{"compound": "near-interface Si dangling bond with three O back-bonds at SiO₂/Si-strained Si₀.₇₅Ge₀.₂₅(001)", "system": "3.6 Å into the amorphous SiO2 from interface 2, total charge 0, reaction: Si-H + H2S → Si-SH + H2", "method": "RPBE", "remark": "one path at one site in one model; the products have a lower arrangement; not checked against measurements", "product-state energy referenced to the isolated neutral passivated defect and gaseous H₂S [eV]": 0.50}